First-principles data

Q: What does DFT-r2SCAN give for HgTe (Pmma)?
A: The density is 7.57 g/cm³, the energy above competing phases is 66 meV/atom, the cohesive energy is 1.50 eV/atom and the states at Fermi level is 0.01 per eV per atom.
When HgTe (F-43m) is measured, the cohesive energy is 71.7 kcal/mol. When HgTe (zincblende, F-43m) is measured, the density is 8.12 g/cm³ (300 K).

Q: What does r²SCAN+rVV10 give for Rh2BaSe4 (Pmmn)?
A: The density is 6.22 g/cm³, the energy above competing phases is 57 meV/atom and the cohesive energy is 4.53 eV/atom.

Task: estimate the DFT-r2SCAN result for Co7Ni3 (Amm2).
Answer: density 9.15 g/cm³, energy above competing phases 22 meV/atom, cohesive energy 4.70 eV/atom and states at Fermi level 0.74 per eV per atom

Q: What does DFT-r2SCAN give for delta-WN (P-6m2)?
A: The density is 16.13 g/cm³, the cohesive energy is 6.53 eV/atom and the states at Fermi level is 0.492 per eV per atom.
Measurements on it find a density of 15940 kg/m³ (hexagonal).